DFT results

[r2SCAN ΔSCF on r2SCAN+rVV10 geometries] bare TiN(100), surface Ti atom (bonded to 5 N, and to 2 C of the adsorbate; 0.1 Å below the adsorbate-free surface's top heavy atom) beside intact adsorbed C2H4, coverage 0.86 per nm² (remark: its lab check passed, but had no case like this; its calibration, in a metal, may not carry over): Ti 2p3/2 binding energy (referenced to the Fermi level, calibrated to one measured line) = 454.79 eV
[r2SCAN ΔSCF on r2SCAN+rVV10 geometries] bare, unpassivated (001) surface of the C54 polymorph of TiSi₂, surface Ti atom (bonded to 7 Si, and to N of the adsorbate; level with the adsorbate-free surface's top heavy atom) beside intact adsorbed aniline, adsorbed at an areal density of 0.64/nm² (remark: its lab check passed, but had no case like this; the thin slab distorts; the surface is metastable, as it has a lower form; its calibration, in a metal, may not carry over; a bond of the surface opens): Ti 2p3/2 binding energy (referenced to the Fermi level, calibrated to one measured line) = 453.92 eV